Simulation summary

| Compound | Symmetry | Method | Isotropic aggregate VS [km/s] | ΘD (elastic) [K] |
|---|---|---|---|---|
| TaRh2Zn | Pmmm | hybrid DFT (HSE06) | 2.372 | 323.9 |